Calculated properties

[r2SCAN+rVV10] Rb3AuPb4H2 (space group #8): mean atomic volume = 32.8 Å3/atom
[DFT (r2SCAN)] chalcopyrite LiInTe2: optical dielectric constant calculated with r2SCAN = 6.44